DFT results

Formula	Symmetry	Case	Theory	Remark	Mean electron effective mass [electron masses]
RbAsS3	Immm	on the lattice of CsAsS3	DFT-r2SCAN	-	1.38
monoclinic MgSiO₃ (magnesium metasilicate)	P2₁/c, No. 14	-	optB86b-vdW	-	0.44
hexagonal BiCuO₂	P6₃/mmc, No. 194	-	DFT-PBEsol	-	0.39
monoclinic O₈Pb₃Sb₂	C2/m, No. 12	ε_biax = +1.5% in the (001) plane	rev-vdW-DF2	-	0.37
monoclinic ordered KAlS₁.₅Te₀.₅	C2, No. 5	same cell size and shape as Ag₂Al₂S₃Te	MGGAC	-	0.53
C12H10Cl2HgN2O4	P-1	-4.5% biaxial strain in the (001) plane, other dimensions held	DFT (LDA)	-	4.44
GeBi2Te4	R3m	R3m order with 30% unlike pairs	r²SCAN+rVV10	doubtful: the gap is so narrow that the bands may be inverted	0.28
triclinic C₃H₆N₁₀O₃	P1, No. 1	under 8 GPa pressure	optB88-vdW	doubtful	4.58
PbHg2ZnTe4	R3m	-	DFT-PBEsol	doubtful: the gap is so narrow that the bands may be inverted	0.07
NaLiZnO2	P3m1	-2.4% uniaxial strain along [0001]	TASK	-	0.38
Mg2AgAlTe4	I-42m	-1.5% biaxial strain in the (100) plane, other dimensions held	vdW-DF-cx	-	0.16
Ca3N2	P63/mmc	-	GLLB-SC	-	0.33